## SiCl adsorbed on Ir(111), cell cross-section 1.03 nm^2
optB88-vdW//rev-vdW-DF2 results
remark: at best metastable in rev-vdW-DF2
adlayer formation energy per adsorbate at 10.7 nm⁻², from SiH4(g), HCl(g) and H2(g): -2.05 eV

## chlorinated monoclinic HfO2(-111), with 9.2 Cl per nm², reaction Hf(hfac)2* + Cl* + Hhfac(g) → Hf(hfac)3* + HCl(g) at a top Hf atom (originally bonded to 4 O and 3 Cl), 1.31 nm² cell
rev-vdW-DF2//r2SCAN+rVV10 results
remark: not checked against measurements; a state may be metastable; crowded by its periodic images; includes the strain of a crowded layer; may include a rearrangement of the surface
reaction energy of the ligand's uptake: -0.29 eV

## the reaction Ni(dmap)* + H* → Ni* + Hdmap* on Ni/Si-terminated NiSi(111), Hdmap: 1-dimethylamino-2-propanol, dmap: 1-dimethylamino-2-propoxide
optB88-vdW//rev-vdW-DF2 results
remark: this method puts whole depositions too far uphill
ΔE_rxn (species adsorbed separately): 1.81 eV

## gas-phase reaction SiCl3(CH2CH2CH3) + SiH(OSiH3)3 → SiHCl2(CH2CH2CH3) + SiCl(OSiH3)3, second reactant: a molecular model of a hydride; surface modeled: silica
PW6B95-D3(BJ)//ωB97X-D3(BJ) results
remark: not checked against measurements
ΔHr(T = 298 K): -3.7 kJ/mol

## intermetallic MgAl2 [No. 141], no grain boundaries, completely diffuse surface scattering, orientation average
r2SCAN + a Boltzmann size-effect model results
remark: not checked against measurements; its bulk resistivity comes from a calculation that missed its lab check
295 K resistivity of a square nanowire, 5 nm × 5 nm cross-section: 20.8 μΩ·cm
295 K resistivity of a square nanowire, 10 nm × 10 nm cross-section: 13.2 μΩ·cm
295 K resistivity of a square nanowire, 20 nm × 20 nm cross-section: 9.35 μΩ·cm
295 K resistivity of a square nanowire, 50 nm × 50 nm cross-section: 7.06 μΩ·cm

## 4H-carborundum, F atom occupying a C lattice site paired with a Si-site vacancy, on the hexagonal site of Si and the quasi-cubic site of C, magnetic moment 1 μB at charge -2 and 0 μB at charge -3, metastable configuration at charge -3
DFT-HSE06 results
remark: such values missed their lab check
energy released on relaxing charge state -2 from the equilibrium geometry of charge state -3 to its own: 0.38 eV
S (q = -2, from the q = -3 geometry): 6.0
effective phonon energy at charge -2, -2/-3 configuration coordinate: 56 meV
energy released on relaxing charge state -3 from the equilibrium geometry of charge state -2 to its own: 0.43 eV
S (q = -3, from the q = -2 geometry): 6.6
effective phonon energy at charge -3, -2/-3 configuration coordinate: 59 meV

## aluminum-doped tetragonal HfO2 (P42/nmc), 6.25% of cation sites, with O vacancies on 1.56% (compensating) plus 1.56% (uncompensated) of O sites, stress-free, Hf30Al2O62 SQS supercell, one configuration
DFT-PBEsol results
remark: not checked against measurements; the tetragonal cell is distorted, and is tetragonal only on average
computed band-gap energy (counting any defect levels): 1.55 eV

## pristine (100) surface of TiN, reaction [C2H3O2]* + Ru(EtCp)(dmpd) → dmpd* + [C2H3O2]Ru(EtCp)* (Ru(EtCp)(dmpd) = (2,4-dimethylpentadienyl)(ethylcyclopentadienyl)ruthenium) at a full inhibitor layer of acetic acid (bound by AcOH → C2H3O2* + ½ H2; 5.6 per nm²), 10 Pa gas pressure, 1.78 nm² cell
transition-state theory on rev-vdW-DF2//r2SCAN+rVV10 results
remark: not checked against measurements; from a constrained structure, not a true saddle; its electronic state is in doubt; with estimated vibrations
Arrhenius parameter Ea for the rate constant from the adsorbed state at 250 °C: 5.78 eV
decadic logarithm of the rate coefficient in s⁻¹ for reaction out of the adsorbed state at 250 °C: -42.2

## initially bare Ni(111), after adsorbing 1.6 Cl per nm², reaction HCl(g) → Cl(surface) + 1/2 H2(g), 0.62 nm² cell
rev-vdW-DF2//r2SCAN+rVV10 results
remark: r2SCAN+rVV10 missed its lab check
mean reaction energy between zero coverage and this coverage: -1.33 eV

## short-circuited TaC(111)/Hf0.5Zr0.5O2(001)/TaC(111) capacitor with a polar Pca2_1 film and Ta-terminated electrodes, 8 cation planes thick, ordered alloy, rock-salt TaC strained to fit the film, abrupt single-domain model, polarization counted from cubic fluorite, at the interface that the polarization points away from
r2SCAN+rVV10 results
remark: not checked against measurements
interfacial O–Ta contact density (O in the film, Ta in the electrode): 22.7 per nm²
min. contact length (film O to electrode Ta): 2.12 Å
avg. contact length, film O to electrode Ta: 2.23 Å
interfacial Zr–Ta contact density (Zr in the film, Ta in the electrode): 11.4 per nm²
min. contact length (film Zr to electrode Ta): 2.98 Å
avg. contact length, film Zr to electrode Ta: 3.47 Å

## intermetallic K2SnBi [No. 57], r²SCAN geometry, c < a < b setting
r2SCAN + SOC + Boltzmann transport with a constant mean free path results
remark: not checked against measurements; without dispersion, so weakly bound layers or chains may lie too far apart
transverse ordinary magnetoresistance Δρ/ρ0 (three-axis mean, B × mean free path = 100 T·nm): 5.4 %
transverse ordinary magnetoresistance Δρ/ρ0 (three-axis mean, B × mean free path = 1000 T·nm): 100 %
longitudinal orbital magnetoresistance Δρ/ρ at Bℓ = 100 T nm, averaged over three axes: 1.5 %
longitudinal orbital magnetoresistance Δρ/ρ at Bℓ = 1000 T nm, averaged over three axes: 8.1 %

## gaseous BCl2(NHMe), name: dichloro(methylamino)borane
PBE0-D3(BJ)//ωB97X-D3(BJ) results
remark: not checked against measurements
AIE: 9.53 eV